First-principles data

At the PET-OMAD-S (machine-learned potential) level, SrYAu2Zn2 (space group P-3m1) (remark: without LO-TO splitting) shows a highest zone-center phonon frequency of 176 cm-1.
At the PET-MAD-S 1.6 (machine-learned potential) level, HgZn2SSe2 (space group Cm) (remark: without LO-TO splitting) shows a highest zone-center phonon frequency of 292 cm-1.
According to GGA-PBEsol, TaCrAlC (space group P6_3mc) (remark: without LO-TO splitting) has a highest zone-center phonon frequency of 687 cm-1.
At the PET-OMat-S+D3(BJ) (machine-learned potential) level, CsLaTe2 (space group R-3m) (remark: without LO-TO splitting) shows a highest zone-center phonon frequency of 140 cm-1.
At the vdW-DF-cx level, YNi2SiP (space group I4mm) (remark: without LO-TO splitting) shows a highest zone-center phonon frequency of 431 cm-1.
According to MACE-MPA-0 (machine-learned potential), BaIrGe (space group P4/nmm) (remark: without LO-TO splitting) has a highest zone-center phonon frequency of 187 cm-1.
According to EAM (force field), Pt6Ni2Al (space group C2/m) (remark: without LO-TO splitting) has a highest zone-center phonon frequency of 304 cm-1.
At the GGA-PBEsol level, Pb3CdSeTe3 (space group Cm) (remark: without LO-TO splitting) shows a highest zone-center phonon frequency of 124 cm-1.
According to rVV10, ZrSnSe4 (space group Pmn2_1) (remark: without LO-TO splitting) has a highest zone-center phonon frequency of 227 cm-1.
According to GGA-PBEsol, Fe2Ir5Ni2 (space group C2/m) (remark: not the ground state; without LO-TO splitting) has a highest zone-center phonon frequency of 251 cm-1.
At the GGA-PBEsol level, Sr2Cu (space group I4/mcm) (remark: without LO-TO splitting) shows a highest zone-center phonon frequency of 128 cm-1.
According to GGA-PBEsol, V3Rh2 (space group I4/mmm) (remark: without LO-TO splitting) has a highest zone-center phonon frequency of 324 cm-1.
At the GGA-PBEsol level, Li3YAs2 (space group P-3m1) (remark: without LO-TO splitting) shows a highest zone-center phonon frequency of 453 cm-1.
According to MACE-MPA-0 (machine-learned potential), Sc2NiIn (space group P4/mmm) (remark: without LO-TO splitting) has a highest zone-center phonon frequency of 207 cm-1.
At the PET-MAD-S 1.6 (machine-learned potential) level, Hg2ZnSTe2 (space group P3m1) (remark: without LO-TO splitting) shows a highest zone-center phonon frequency of 290 cm-1.
At the PET-OMAD-S (machine-learned potential) level, La2Pd6Zn (space group P-3m1) (remark: without LO-TO splitting) shows a highest zone-center phonon frequency of 248 cm-1.